LaHf2Ir2 [I4/mmm], neutral Hf-on-La antisite, 25-atom cell, from the pure elements by r2SCAN+SOC (remark: doubtful: it includes the strain energy of another functional's geometry) -> E_f 1.77 eV
InB4Sb5 [Cm], neutral Li interstitial, 30-atom cell by r2SCAN+SOC -> density of states within about 0.4 eV of the Fermi energy 0.185 states/eV per atom